1. TiSc<sub>2</sub>N (No. 71), on the lattice of Sc2ZrN: DFT-r2SCAN (remark: without LO-TO splitting) top optical phonon 516 cm-1